Simulation summary

triclinic FeRh2S4 [P-1, no. 2], +1% axial strain in the [001] direction | PBEsol+DMFT | maximum long-time d-shell magnetic moment in the paramagnetic phase 0.858 μ_B | largest equal-time local magnetic moment of any d shell 1.769 μ_B | m*/m_band 2.015
TiMn2Se6 [P-3m1], at 3 GPa | PBEsol+DMFT | maximum long-time d-shell magnetic moment in the paramagnetic phase 2.986 μ_B | largest equal-time local magnetic moment of any d shell 3.254 μ_B
orthorhombic MnB4 (manganese tetraboride) [Pnnm, no. 58], +2% biaxial strain parallel to (100) | PBEsol+DMFT | maximum long-time d-shell magnetic moment in the paramagnetic phase 0.493 μ_B | largest equal-time local magnetic moment of any d shell 1.808 μ_B | m*/m_band 2.058
orthorhombic Co6RhRu [Pmm2, no. 25] | PBEsol+DMFT | maximum long-time d-shell magnetic moment in the paramagnetic phase 0.783 μ_B | largest equal-time local magnetic moment of any d shell 1.634 μ_B | m*/m_band 2.007